First-principles data

r2SCAN predicts that Cu2AgIn3 (space group Fmm2) has a heat of formation of 0.01 eV/atom. r2SCAN gives ScCoPdSn (0 0 1) (space group P4/nmm) a surface energy per unit area of 1.45 J/m2.